Relaxed structures from a DFT study of an O vacancy near the interface of SiO2 on Si0.75Ge0.25(110) strained to Si

They can include metastable forms and reference structures, such as a clean host or a free molecule. Learned potentials proposed many of the starting structures, and made any amorphous part.

A periodic cell (Ge48H12O145Si256, charge +2), relaxed in HSE06:
461
Lattice="10.8886 11.5491 0 -10.8886 11.5491 0 -0.1192 0.8476 31.2664" pbc="T T T"
Si 1.501 4.058 0.521
Si 1.481 7.853 0.6
Si -9.436 11.844 0.644
Si 1.482 11.821 0.628
Si 1.47 15.617 0.574
Si -2.938 17.609 0.63
Si 2.85 5.975 0.728
Si -2.962 6.059 0.65
Si 2.727 9.842 0.707
Si -8.204 9.855 0.723
Si -2.962 13.658 0.652
Si 7.896 13.689 0.674
Si 2.81 17.562 0.713
Si 1.417 19.426 0.678
Si 6.647 7.991 0.797
Si -2.85 9.902 0.79
Si 7.998 9.903 0.792
Si -4.298 11.736 0.813
Si -8.016 13.713 0.763
Si 2.859 13.723 0.797
Si -4.192 15.644 0.833
Si -4.218 8.01 0.865
Si 6.588 11.749 0.881
Si 6.65 15.663 0.862
Si -0.014 4.098 2.421
Si -0.04 0.278 2.515
Si -1.422 2.184 2.475
Si -1.416 6.007 2.459
Ge 0.002 7.931 2.52
Si -0.012 11.82 2.51
Si -1.405 13.718 2.47
Si -0.017 15.65 2.473
Si -1.423 17.556 2.476
Si -1.375 9.903 2.606
Ge -0.019 19.485 2.596
Si -1.395 21.448 2.599
Si 4.017 6.016 2.746
Si -6.933 9.886 2.705
Si 3.967 9.88 2.705
Si 3.997 17.581 2.733
Ge -5.527 7.979 2.817
Ge 5.37 7.971 2.78
Si -5.556 11.762 2.763
Si 5.31 11.78 2.805
Si -6.837 13.705 2.76
Si 4.015 13.712 2.805
Ge -5.481 15.649 2.807
Ge 5.37 15.657 2.833
Si 1.267 4.145 4.457
Si -2.703 6.034 4.492
Si -9.675 11.806 4.539
Si 1.22 11.8 4.545
Si -2.741 13.723 4.469
Si 8.136 13.733 4.476
Si 1.26 15.699 4.499
Si -2.705 17.582 4.503
Si 2.646 6.03 4.615
Si 1.279 7.927 4.583
Ge -2.713 9.888 4.598
Ge 2.626 9.884 4.644
Ge 8.164 9.896 4.598
Si -4.116 11.82 4.6
Si 6.764 11.829 4.624
Ge -8.29 13.734 4.612
Si 2.642 17.585 4.62
Si 1.279 19.483 4.627
Si -4.078 7.934 4.68
Si 6.808 7.934 4.658
Ge -8.265 9.893 4.651
Ge 2.584 13.737 4.66
Si -4.037 15.662 4.662
Si 6.84 15.672 4.669
Si -0.05 0.242 6.51
Ge -1.436 2.164 6.481
Ge -0.029 4.143 6.473
Si 4.072 6.038 6.504
Si -1.4 6.083 6.456
Si -0.035 7.972 6.533
Si -5.437 11.801 6.546
Si -0.047 11.783 6.514
Ge -1.431 13.708 6.482
Si -5.428 15.689 6.55
Ge -0.036 15.696 6.506
Si -1.402 17.637 6.469
Si 4.068 17.59 6.511
Si -5.466 7.968 6.577
Si 5.423 7.967 6.561
Si -6.813 9.896 6.567
Si -1.384 9.88 6.576
Si 4.074 9.893 6.563
Si 5.446 11.803 6.567
Ge -6.822 13.751 6.564
Ge 4.064 13.754 6.596
Si 5.457 15.693 6.563
Si -0.04 19.528 6.564
Si -1.387 21.437 6.575
Ge -2.77 6.067 8.416
Ge -2.769 17.62 8.428
Si 1.332 4.113 8.461
Ge 2.714 6.057 8.472
Si -4.144 8.012 8.524
Si 1.334 8.002 8.46
Si 6.745 8.016 8.512
Si -8.152 9.88 8.505
Si -2.746 9.9 8.491
Si 2.736 9.877 8.5
Si 8.142 9.906 8.494
Ge -9.545 11.822 8.467
Si -4.097 11.818 8.474
Ge 1.344 11.82 8.471
Si 6.787 11.821 8.49
Si -2.766 13.742 8.47
Si 8.12 13.744 8.47
Si -8.189 13.777 8.51
Si 2.697 13.777 8.54
Si -4.114 15.656 8.483
Si 1.329 15.662 8.488
Si 6.77 15.656 8.493
Ge 2.71 17.607 8.482
Si 1.334 19.555 8.484
Si -1.397 2.203 10.389
Si -0.009 4.099 10.392
Ge -1.341 6.077 10.388
Si 4.086 6.106 10.421
Si 0.024 8.034 10.42
Si -1.37 9.914 10.402
Si -10.92 11.837 10.435
Ge -5.48 11.825 10.431
Si -0.032 11.833 10.44
Ge 5.406 11.829 10.446
Si -6.866 13.767 10.437
Si -1.393 13.75 10.392
Si -0.007 15.648 10.422
Ge -5.465 15.691 10.45
Ge -1.333 17.63 10.4
Si 4.08 17.651 10.433
Si 0.025 19.591 10.443
Si -1.371 21.468 10.408
Si -5.455 8 10.481
Si 5.438 8.006 10.47
Si -6.85 9.873 10.472
Si 4.037 9.875 10.466
Si 4.011 13.765 10.47
Ge 5.417 15.687 10.46
Si 1.33 4.131 12.329
Ge 2.691 6.093 12.345
Si -2.741 13.765 12.323
Si 8.14 13.766 12.316
Ge -2.745 6.074 12.379
Si -4.136 8.013 12.434
Si 1.319 8.049 12.396
Si 6.762 8.024 12.421
Si -8.167 9.925 12.427
Ge -2.714 9.917 12.378
Si 2.719 9.925 12.416
Ge 8.177 9.934 12.386
Si -9.529 11.827 12.352
Si 1.356 11.827 12.357
Si -4.095 11.857 12.381
Si 6.781 11.863 12.402
Si -8.205 13.764 12.358
Si 2.687 13.759 12.403
Si -4.08 15.674 12.394
Si 1.331 15.675 12.363
Si 6.787 15.665 12.41
Ge -2.731 17.637 12.394
Ge 2.687 17.641 12.36
Si 1.319 19.595 12.421
Ge -1.352 2.247 14.243
Si -6.779 13.762 14.232
Ge -1.328 13.8 14.241
Si 0.021 4.186 14.271
Si -1.347 6.099 14.303
Ge 4.132 6.115 14.32
Si -0.01 8.007 14.346
Si -5.444 11.853 14.307
Si 5.435 11.86 14.328
Si 4.063 13.751 14.313
Si -5.429 15.672 14.312
Si 0.038 15.741 14.321
Si 5.433 15.651 14.326
Si -1.332 17.648 14.323
Ge 4.109 17.647 14.342
Ge 0.04 23.368 14.345
Si -5.445 8.062 14.398
Si 5.455 8.087 14.379
Si -6.834 9.95 14.399
Si -1.384 9.897 14.362
Si 4.045 9.959 14.385
Ge 0.044 11.806 14.358
Si -0.003 19.57 14.381
Si -1.38 21.45 14.376
Si 1.479 4.159 16.122
Ge -2.793 6.095 16.201
Si 2.755 6.082 16.248
Si -4.055 11.889 16.201
Si -8.106 13.762 16.178
Si -4.068 15.678 16.221
Si 1.473 15.689 16.194
Si 6.762 15.676 16.247
Ge -2.759 17.693 16.241
Si -2.774 9.927 16.261
Si 8.137 9.97 16.28
Si -9.501 11.879 16.339
Si 6.779 11.863 16.256
Ge -2.602 13.792 16.291
Si 2.793 13.755 16.277
Ge 8.218 13.783 16.26
Si 2.746 17.623 16.287
Ge 1.327 8.015 16.357
Si -4.188 8.062 16.397
Si 6.725 8.089 16.369
Si -8.149 9.966 16.395
Si 2.735 9.961 16.378
Si 1.372 11.883 16.357
Ge 1.325 19.562 16.407
Si -6.454 13.778 17.81
Si 0.217 4.236 18.039
Si -1.343 5.981 18.053
Si 0.22 15.845 18.127
Si -1.335 17.583 18.129
Si -1.2 2.383 18.158
Si 4.065 6.056 18.18
Si -1.445 9.995 18.175
Si -5.334 11.785 18.193
Si 5.474 11.833 18.21
Si 4.142 13.77 18.215
Si -1.157 13.938 18.23
Si 5.48 15.69 18.212
Si -5.365 15.767 18.212
Si 4.068 17.563 18.21
Si -1.389 21.605 18.187
Si -0.185 8.003 18.258
Si 5.337 8.003 18.338
Si -0.004 11.847 18.298
Si 0.042 23.468 18.288
Si -5.599 7.987 18.38
Si -6.866 10.048 18.408
Si 4.021 10.015 18.383
Si -0.146 19.621 18.357
O -2.208 2.794 19.392
O 1.117 4.349 19.443
O -2.234 5.533 19.369
H 3.229 13.771 19.396
O -2.221 14.348 19.424
O -2.253 17.099 19.42
O -2.363 10.062 19.548
O 6.453 11.743 19.53
O -4.385 11.769 19.526
O 3.2 5.962 19.576
O 8.62 10.217 19.567
O -4.468 15.694 19.588
O 6.428 15.691 19.564
O 1.015 16.093 19.564
O 3.214 17.517 19.61
O 6.215 7.697 19.719
O 0.874 11.597 19.667
O -9.935 11.824 19.673
O -4.804 7.7 19.809
O 3.153 10.309 19.763
O -7.648 10.536 19.803
Si -2.892 4.163 19.93
Si -2.889 15.718 19.968
Si 1.964 5.344 20.394
Si 0.336 7.93 20.54
Si -3.432 10.842 20.457
Si 7.475 10.911 20.453
Si 1.971 17.019 20.495
Si 1.81 10.667 20.609
Si -8.978 10.953 20.642
Si 0.472 19.723 20.644
O 1.091 6.548 20.999
O 1.131 9.257 21.013
H -7.059 13.877 21.11
O 1.243 18.351 21.069
O 1.228 21.113 21.108
H -0.97 7.931 21.221
Si -4.807 8.214 21.334
Si 6.218 8.192 21.253
O -4.271 9.743 21.289
O 6.762 9.71 21.266
H -0.814 19.741 21.364
O -2.625 4.159 21.495
O -2.73 11.839 21.511
O 8.087 11.961 21.512
O -2.663 15.694 21.541
O 2.557 4.46 21.64
O 2.459 16.13 21.739
O 4.717 8.236 21.863
O -8.682 11.955 21.946
O -6.29 8.249 22.002
O 2.003 11.465 21.988
Si -7.23 14.951 22.086
O -3.842 18.742 22.244
O -3.938 7.239 22.303
O 3.06 13.685 22.625
O -5.84 15.583 22.581
O 4.908 15.554 22.598
Si 3.315 15.273 22.779
O -4.246 13.536 22.88
Si -2.21 4.621 22.959
Si -3.143 12.351 22.983
Si 7.643 12.395 23.002
O 6.558 13.574 23.013
Si -2.118 16.121 22.981
O -1.675 17.681 23.032
O -1.75 6.177 23.052
Si 2.123 12.509 23.215
Si -8.834 12.655 23.4
O -0.87 15.227 23.433
O -0.979 3.721 23.475
Si -2.846 7.282 23.515
Si 4.459 8.35 23.452
O -7.813 14.138 23.541
Si -2.76 18.812 23.471
Si -6.477 8.354 23.609
Si -4.716 14.904 23.57
Si 6.037 14.974 23.613
O -2.465 20.409 23.611
O 0.63 1.716 23.728
O -2.512 8.869 23.688
O 6.944 11.135 23.69
O 0.727 13.161 23.713
O -3.565 4.382 23.82
O 3.245 9.34 23.755
O -3.874 11.18 23.782
O -1.852 12.828 23.783
O 8.959 12.817 23.821
O -3.457 15.841 23.901
O 3.981 6.886 23.966
O -7.72 9.308 23.967
Si -0.791 2.311 24.234
O 5.821 8.854 24.198
O -5.113 8.965 24.238
Si -0.649 13.812 24.204
O 4.08 18.442 24.227
Si 7.216 9.701 24.335
O 2.906 15.627 24.312
Si -3.696 9.726 24.426
O 2.776 11.757 24.506
O -8.243 11.75 24.562
H 0.539 9.166 24.762
O 0.753 21.615 24.845
O 0.94 10.017 24.937
Si 2.544 10.204 24.931
O -5.587 14.607 24.922
Si -8.543 10.207 25.023
O -3.043 18.393 25.029
H 0.273 20.797 24.976
O -3.182 6.843 25.053
Si -7.165 14.815 25.12
O 5.311 14.819 25.057
O 3.329 4.803 25.288
Si 3.294 6.441 25.353
O 1.75 6.897 25.547
Si 3.877 15.358 25.59
O -0.838 2.555 25.825
O -0.766 14.081 25.795
Si 3.607 18.256 25.772
O 7.641 9.973 25.862
O 2.009 18.527 25.901
O -3.349 9.93 25.982
O -0.749 7.166 26.113
O -0.599 18.68 26.137
Si -2.209 6.474 26.3
O 3.216 9.742 26.343
O -7.798 13.937 26.268
O -1.835 16.411 26.329
O 4.011 16.796 26.326
Si -2.082 18.008 26.286
O -1.927 4.883 26.355
O 4.103 7.197 26.532
O -8.049 9.965 26.537
O -6.494 7.846 26.589
H 5.904 11.723 26.575
H -4.224 12.255 26.576
O 3.243 14.248 26.55
Si 0.707 7.033 26.794
Si -1.496 3.463 26.996
Si 6.621 10.518 27.008
Si -4.14 10.873 27.048
Si -1.434 14.977 26.966
Si 0.794 18.572 26.967
Si 4.132 8.7 27.192
O 5.62 9.285 27.236
O -5.618 10.288 27.236
Si -6.822 9.248 27.322
O -2.87 7.038 27.65
O -2.756 14.304 27.627
O -2.775 18.56 27.631
O 1.014 8.309 27.723
O 8.094 14.334 27.677
O 0.885 5.772 27.761
O -9.561 12.794 27.822
O 1.362 12.852 27.797
Si -8.277 13.751 27.82
O 0.876 17.296 27.917
O 0.955 19.845 27.928
Si 2.631 13.827 27.971
O -0.431 3.631 28.2
O -0.428 15.137 28.22
O 2.202 3.642 28.424
O 7.429 10.846 28.361
O -3.393 10.796 28.472
O -1.016 11.964 28.567
O 9.816 12.009 28.565
Si 0.84 4.48 28.707
O -1.161 9.37 28.706
O -7.095 13.077 28.684
O 2.151 15.165 28.746
O -1.261 20.961 28.726
O 3.77 8.497 28.759
O -7.066 8.847 28.867
O 3.723 13.03 28.86
Si 0.775 16.001 28.852
O -3.521 4.938 28.963
Si -3.522 6.534 29.031
Si 0.42 9.139 28.972
O 1.158 10.576 29.05
Si -10.409 12.095 29.003
Si 0.55 12.076 28.954
Si -3.4 14.856 29.012
Si 7.419 14.892 29.043
O -3.349 16.45 28.961
Si -3.425 18.042 29.013
O -5.034 7.096 29.131
Si -1.931 10.735 29.108
Si 8.859 10.796 29.068
O -4.954 14.443 29.08
O 5.897 14.395 29.119
O -4.973 18.495 29.121
Si 0.293 20.711 29.102
O 1.05 22.14 29.181
Si 4.748 7.796 29.854
Si -6.176 7.954 29.891
Si -6.113 13.637 29.851
Si 4.768 13.608 29.947
O 0.701 4.853 30.268
O -2.619 6.981 30.31
O -2.582 14.364 30.328
O -2.561 18.539 30.3
O 0.607 8.44 30.414
O 0.669 12.802 30.395
O -10.263 12.869 30.415
O 8.278 14.448 30.351
O 0.524 16.395 30.397
O 0.416 20.044 30.562
O 3.819 6.825 30.747
O -2.023 10.81 30.711
O 8.738 10.905 30.666
O -5.411 12.484 30.74
O 3.719 18.505 30.683
O 5.472 8.903 30.785
H 3.567 10.721 30.846
O 5.483 12.45 30.811
O -7.006 14.571 30.816
O -5.427 8.968 30.895
H -7.373 10.733 30.854
O 3.956 14.587 30.94
H -5.291 16.491 30.989
H 5.553 16.548 31.015

A periodic cell (Ge48H12O145Si256, charge +1, net moment 1 μB), relaxed in HSE06:
461
Lattice="10.8886 11.5491 0 -10.8886 11.5491 0 -0.1192 0.8476 31.2664" pbc="T T T"
Si 1.5 4.058 0.519
Si -2.961 6.06 0.649
Si 1.48 7.854 0.6
Si -9.436 11.844 0.644
Si 1.482 11.822 0.628
Si 1.469 15.617 0.572
Si -2.938 17.61 0.628
Si 2.85 5.975 0.727
Si 2.727 9.843 0.708
Si -8.203 9.855 0.724
Si -2.961 13.658 0.65
Si 7.898 13.69 0.674
Si 2.81 17.562 0.712
Si 1.418 19.426 0.678
Si 6.647 7.992 0.795
Si -2.849 9.904 0.789
Si 7.998 9.904 0.79
Si -4.298 11.737 0.813
Si -8.016 13.714 0.762
Si 2.86 13.723 0.796
Si -4.192 15.644 0.833
Si -4.218 8.011 0.864
Si 6.588 11.751 0.879
Si 6.651 15.664 0.861
Si -0.013 4.099 2.421
Si -0.039 0.279 2.516
Si -1.421 2.185 2.475
Si -1.416 6.007 2.459
Ge 0.002 7.932 2.521
Si -0.011 11.821 2.51
Si -1.405 13.718 2.47
Si -0.017 15.651 2.472
Si -1.423 17.557 2.475
Si -1.375 9.904 2.605
Ge -0.019 19.486 2.596
Si -1.395 21.449 2.598
Si 4.016 6.016 2.745
Si -6.932 9.887 2.705
Si 3.968 9.88 2.705
Si 3.997 17.581 2.732
Ge -5.526 7.98 2.817
Ge 5.371 7.97 2.779
Si -5.556 11.764 2.763
Si 5.311 11.781 2.804
Si -6.838 13.706 2.76
Si 4.015 13.713 2.804
Ge -5.48 15.65 2.807
Ge 5.371 15.658 2.832
Si 1.268 4.145 4.458
Si -2.702 6.034 4.493
Si -9.674 11.807 4.54
Si 1.22 11.8 4.546
Si -2.74 13.723 4.471
Si 8.137 13.734 4.477
Si 1.26 15.7 4.499
Si -2.704 17.582 4.503
Si 2.648 6.03 4.616
Si 1.28 7.928 4.584
Ge -2.713 9.889 4.599
Ge 2.627 9.884 4.645
Ge 8.164 9.896 4.598
Si -4.117 11.821 4.602
Si 6.764 11.83 4.624
Ge -8.288 13.734 4.615
Si 2.643 17.586 4.62
Si 1.279 19.484 4.627
Si -4.078 7.934 4.681
Si 6.808 7.934 4.658
Ge -8.264 9.893 4.652
Ge 2.585 13.738 4.66
Si -4.037 15.662 4.665
Si 6.84 15.673 4.669
Si -0.048 0.242 6.512
Ge -1.435 2.165 6.482
Ge -0.027 4.144 6.476
Si 4.072 6.038 6.507
Si -1.399 6.083 6.457
Si -0.034 7.973 6.534
Si -0.046 11.784 6.514
Ge -1.431 13.708 6.483
Ge -0.035 15.696 6.507
Si -1.402 17.637 6.471
Si 4.069 17.591 6.512
Si -5.465 7.968 6.579
Si 5.425 7.967 6.562
Si -6.812 9.897 6.57
Si -1.383 9.881 6.577
Si 4.075 9.893 6.565
Si -5.436 11.802 6.551
Si 5.447 11.803 6.568
Ge -6.822 13.751 6.569
Ge 4.065 13.755 6.597
Si -5.427 15.689 6.554
Si 5.458 15.694 6.564
Si -0.039 19.528 6.565
Si -1.386 21.438 6.575
Ge -2.767 6.067 8.42
Ge -2.768 17.619 8.431
Si 1.333 4.112 8.465
Ge 2.716 6.056 8.476
Si -4.143 8.013 8.526
Si 1.335 8.002 8.463
Si 6.747 8.016 8.514
Si -8.151 9.881 8.509
Si -2.745 9.902 8.493
Si 2.736 9.877 8.501
Si 8.144 9.907 8.496
Ge -9.544 11.824 8.471
Si -4.097 11.82 8.481
Ge 1.344 11.82 8.473
Si 6.788 11.821 8.491
Si -2.765 13.743 8.472
Si 8.121 13.745 8.472
Si -8.186 13.777 8.517
Si 2.697 13.777 8.54
Si -4.114 15.655 8.489
Si 1.33 15.663 8.49
Si 6.771 15.657 8.494
Ge 2.711 17.608 8.483
Si 1.334 19.557 8.486
Si -1.396 2.203 10.392
Si -0.005 4.098 10.399
Ge -1.339 6.076 10.393
Si 4.088 6.102 10.426
Si 0.024 8.035 10.423
Si -1.371 9.914 10.406
Si -10.917 11.838 10.442
Ge -5.477 11.829 10.441
Si -0.032 11.833 10.441
Ge 5.406 11.828 10.447
Si -6.869 13.767 10.448
Si -1.394 13.751 10.396
Si -0.006 15.649 10.423
Ge -1.335 17.63 10.405
Si 4.081 17.653 10.435
Si 0.026 19.591 10.445
Si -1.37 21.469 10.411
Si -5.454 8.002 10.483
Si 5.438 8.003 10.471
Si -6.848 9.877 10.475
Si 4.038 9.874 10.467
Si 4.012 13.766 10.47
Ge -5.462 15.689 10.459
Ge 5.418 15.688 10.46
Si 1.335 4.125 12.337
Si -2.74 13.766 12.327
Si 8.14 13.766 12.318
Ge -2.746 6.076 12.383
Ge 2.696 6.089 12.351
Si -4.136 8.017 12.436
Si 1.323 8.042 12.396
Si 6.761 8.021 12.423
Si -8.162 9.93 12.43
Ge -2.716 9.922 12.381
Si 2.718 9.923 12.416
Ge 8.176 9.93 12.388
Si -9.524 11.833 12.359
Si 1.357 11.827 12.358
Si -4.099 11.86 12.398
Si 6.782 11.861 12.403
Si -8.19 13.764 12.38
Si 2.687 13.758 12.401
Si -4.085 15.67 12.41
Si 1.332 15.676 12.364
Si 6.788 15.666 12.411
Ge -2.733 17.632 12.399
Ge 2.687 17.642 12.362
Si 1.325 19.602 12.42
Ge -1.347 2.246 14.242
Si 0.025 4.186 14.281
Si -1.344 6.096 14.304
Ge 4.133 6.103 14.328
Si -0.007 8.005 14.343
Si -5.439 11.862 14.33
Si 5.434 11.857 14.328
Si -6.796 13.761 14.28
Ge -1.335 13.799 14.25
Si 4.064 13.75 14.311
Si -5.425 15.661 14.335
Si 0.035 15.739 14.317
Si 5.431 15.652 14.325
Si -1.325 17.655 14.322
Ge 4.111 17.651 14.344
Si -5.447 8.07 14.399
Si 5.452 8.079 14.38
Si -1.377 9.89 14.361
Si -6.833 9.961 14.404
Si 4.045 9.954 14.385
Ge 0.04 11.808 14.354
Si 0.001 19.571 14.375
Si -1.378 21.451 14.374
Ge 0.043 23.366 14.353
Si 1.485 4.138 16.129
Ge -2.797 6.101 16.197
Si -2.768 9.936 16.25
Si -4.063 11.873 16.24
Si -8.076 13.763 16.234
Si 1.472 15.691 16.189
Si 6.765 15.677 16.243
Ge -2.753 17.683 16.23
Si 2.752 6.073 16.256
Si 8.134 9.963 16.275
Si -9.496 11.9 16.34
Si 6.782 11.861 16.254
Ge -2.622 13.792 16.288
Si 2.788 13.754 16.271
Ge 8.219 13.781 16.258
Si -4.072 15.694 16.253
Si 2.741 17.626 16.285
Ge 1.327 8.005 16.354
Si -4.184 8.07 16.394
Si 6.729 8.08 16.366
Si -8.152 9.974 16.399
Si 2.729 9.957 16.375
Si 1.37 11.881 16.353
Ge 1.327 19.571 16.401
Si 0.212 4.239 18.037
Si -1.348 5.981 18.049
Si -6.669 13.778 18.1
Si 0.216 15.844 18.121
Si -1.335 17.586 18.122
Si -1.2 2.383 18.158
Si 4.08 6.023 18.176
Si -1.447 9.994 18.168
Si -5.363 11.843 18.191
Si 5.469 11.828 18.204
Si 4.142 13.769 18.206
Si -1.165 13.94 18.217
Si -5.387 15.71 18.197
Si 5.477 15.692 18.204
Si 4.071 17.569 18.203
Si -1.391 21.605 18.181
Si -0.187 8.002 18.256
Si 5.328 7.986 18.327
Si -0.009 11.85 18.294
Si 0.039 23.465 18.284
Si -5.605 8.001 18.37
Si 4.021 10.005 18.375
Si -6.852 10.073 18.4
Si -0.146 19.622 18.352
O -2.243 5.536 19.365
H 3.23 13.771 19.388
O 8.674 14.343 19.39
O -2.222 14.352 19.417
O -2.254 17.1 19.412
O 1.083 4.365 19.456
O -2.375 10.07 19.535
O 6.443 11.739 19.53
O -4.408 11.776 19.535
O 3.192 5.957 19.567
O 8.61 10.21 19.56
O -4.479 15.695 19.584
O 6.421 15.69 19.56
O 1.019 16.09 19.556
O 3.219 17.515 19.606
O 6.213 7.7 19.713
O 0.876 11.603 19.661
O -9.958 11.809 19.682
O -4.81 7.703 19.802
O 3.151 10.305 19.757
O -7.66 10.521 19.799
Si -2.898 4.163 19.922
Si -2.904 15.72 19.952
Si 1.962 5.346 20.391
Si -3.446 10.851 20.442
Si 7.468 10.906 20.446
Si 0.34 7.928 20.536
Si 1.971 17.019 20.485
Si 1.808 10.667 20.599
Si -8.982 10.946 20.637
Si 0.473 19.723 20.638
O 1.104 6.557 21.01
O 1.125 9.263 21.011
H -7.061 13.859 21.12
O 1.244 18.348 21.063
O 1.225 21.108 21.12
H -0.967 7.928 21.217
Si 6.214 8.191 21.244
Si -4.808 8.219 21.324
O -4.266 9.743 21.29
O 6.759 9.708 21.27
H -0.814 19.732 21.358
O -2.634 4.16 21.49
O -2.732 11.837 21.505
O 8.082 11.957 21.507
O -2.669 15.697 21.529
O 2.553 4.457 21.638
O 2.458 16.128 21.733
O 4.714 8.235 21.859
O -8.686 11.949 21.948
O -6.288 8.252 22
O 2.004 11.465 21.982
Si -7.232 14.948 22.076
O -3.848 18.742 22.242
O -3.941 7.241 22.299
O 3.061 13.684 22.627
O -5.847 15.586 22.583
O 4.907 15.555 22.595
Si 3.313 15.274 22.773
O -4.25 13.536 22.879
Si -2.213 4.62 22.951
O -1.753 6.176 23.05
Si -3.147 12.35 22.972
Si 7.641 12.393 22.994
O 6.555 13.572 23.009
Si -2.124 16.12 22.966
O -1.678 17.68 23.029
Si 2.12 12.508 23.208
Si 4.458 8.348 23.446
Si -8.835 12.655 23.396
O -0.874 15.228 23.425
O -0.982 3.722 23.469
Si -2.85 7.283 23.508
O -7.818 14.141 23.546
Si -2.763 18.81 23.464
Si -6.474 8.356 23.604
Si -4.72 14.905 23.564
Si 6.036 14.973 23.607
O -2.468 20.407 23.607
O 0.628 1.714 23.729
O -2.511 8.868 23.687
O 6.942 11.136 23.691
O 0.724 13.162 23.708
O -3.566 4.379 23.819
O 3.242 9.336 23.752
O -3.874 11.182 23.781
O -1.855 12.827 23.777
O 8.956 12.818 23.816
O -3.458 15.841 23.895
O 3.983 6.885 23.966
O -7.718 9.309 23.969
Si -0.793 2.311 24.227
O 5.817 8.856 24.198
O -5.113 8.966 24.241
Si -0.654 13.812 24.193
O 4.082 18.444 24.225
Si 7.213 9.7 24.329
O 2.905 15.63 24.307
Si -3.695 9.728 24.42
O 2.768 11.754 24.503
O -8.246 11.753 24.564
H 0.544 9.161 24.701
O 0.754 21.612 24.849
O 0.939 9.997 24.943
Si 2.541 10.2 24.926
O -5.589 14.609 24.92
H 0.284 20.783 24.937
O -3.185 6.843 25.049
Si -8.542 10.21 25.021
O -3.045 18.394 25.026
Si -7.168 14.814 25.111
O 5.31 14.819 25.053
O 3.325 4.803 25.291
Si 3.293 6.44 25.35
O 1.749 6.898 25.544
Si 3.876 15.359 25.582
O -0.843 2.556 25.819
O -0.769 14.083 25.787
Si 3.606 18.256 25.768
O 7.64 9.969 25.858
O 2.007 18.526 25.898
O -3.346 9.931 25.977
O -0.751 7.167 26.112
O -0.601 18.679 26.136
Si -2.212 6.476 26.294
O 3.217 9.745 26.34
O -7.795 13.939 26.267
O -1.838 16.412 26.328
O 4.01 16.796 26.322
Si -2.085 18.008 26.281
O -1.93 4.884 26.354
O 4.099 7.198 26.532
O -8.047 9.968 26.536
O 3.242 14.249 26.545
O -6.497 7.844 26.591
H 5.905 11.721 26.571
H -4.228 12.254 26.572
Si 0.707 7.035 26.789
Si -1.497 3.464 26.991
Si 6.622 10.516 27.003
Si -4.138 10.873 27.043
Si -1.435 14.977 26.959
Si 0.793 18.572 26.963
Si 4.13 8.701 27.189
O 5.619 9.285 27.236
O -5.614 10.283 27.238
Si -6.822 9.247 27.32
O -2.872 7.04 27.646
O -2.755 14.304 27.625
O -2.776 18.56 27.628
O 1.013 8.308 27.724
O 8.095 14.335 27.676
O 0.885 5.774 27.756
O -9.56 12.797 27.821
O 1.364 12.851 27.795
Si -8.275 13.754 27.816
O 0.875 17.298 27.916
O 0.956 19.845 27.925
Si 2.633 13.828 27.966
O -0.431 3.632 28.194
O -0.426 15.136 28.213
O 2.202 3.643 28.423
O 7.431 10.845 28.356
O -3.39 10.8 28.467
O -1.013 11.965 28.565
O 9.817 12.009 28.563
Si 0.84 4.482 28.703
O -1.161 9.371 28.705
O -7.095 13.078 28.683
O 2.152 15.166 28.741
O -1.259 20.961 28.724
O 3.769 8.499 28.757
Si 0.775 16 28.848
O -7.067 8.848 28.866
O 3.726 13.033 28.855
O -3.518 4.94 28.962
Si -3.522 6.536 29.028
Si 0.42 9.139 28.971
O 1.16 10.576 29.048
Si -10.408 12.096 29.002
Si 0.553 12.076 28.952
Si -3.399 14.856 29.01
Si 7.421 14.894 29.042
O -3.35 16.45 28.958
Si -3.426 18.043 29.01
O -5.035 7.096 29.13
Si -1.93 10.738 29.105
Si 8.86 10.795 29.065
O -4.953 14.442 29.079
O 5.898 14.398 29.119
O -4.974 18.495 29.118
Si 0.295 20.712 29.099
O 1.051 22.141 29.177
Si 4.748 7.797 29.851
Si -6.176 7.955 29.89
Si -6.113 13.637 29.85
Si 4.769 13.611 29.945
O 0.7 4.854 30.264
O -2.619 6.984 30.307
O -2.581 14.366 30.327
O 8.279 14.45 30.35
O -2.562 18.539 30.297
O 0.606 8.441 30.413
O 0.672 12.803 30.393
O -10.264 12.868 30.414
O 0.525 16.393 30.393
O 0.417 20.045 30.559
O 3.818 6.827 30.744
O -2.025 10.813 30.708
O 8.736 10.905 30.662
O -5.411 12.485 30.739
O 3.719 18.506 30.682
O 5.473 8.904 30.782
H 3.566 10.722 30.845
O 5.484 12.452 30.808
O -7.005 14.572 30.815
O -5.426 8.968 30.892
H -7.374 10.734 30.853
O 3.955 14.588 30.937
H -5.29 16.492 30.988
H 5.556 16.547 31.013
